rev-vdW-DF2//r²SCAN+rVV10 run on hydroxylated α-cristobalite SiO2(101) with 4.9 single silanols per nm², reaction O-SiMe3* + SiH2(NEt2)2 → O-SiH2(NEt2)* + SiMe3(NEt2) (inhibitor's displacement; following O-H* + SiMe3(NMe2) → O-SiMe3* + HNMe2; the grafted Si is bonded to one O of the surface), surface cell area 1.63 nm² (remark: not checked against measurements; a higher saddle may lie on the way) finished: E_a (relative to the adsorbed state) = 2.33 eV, apparent barrier referenced to separated reactants = 1.41 eV, reverse barrier from the adsorbed products = 1.97 eV, effective energy barrier including the desorption step (largest climb from any state to any later state) = 2.33 eV
transition-state theory on PBE0-D3(BJ) run on gas-phase reaction SnH3(NEtMe) → SnH3(NHMe) + C2H4 (remark: not checked against measurements) finished: log10 of the high-pressure-limit rate constant in s⁻¹ at 200 °C = -14.6, log10 of the high-pressure-limit rate constant in s⁻¹ at 300 °C = -9.8, log10 of the high-pressure-limit rate constant in s⁻¹ at 400 °C = -6.3